First-principles data

BaAl2O4 (P6322), -1.2% uniaxial strain along [0001] | DFT-PBEsol (remark: doubtful) | hole eff. mass (directional harmonic avg.) 2.942 mₑ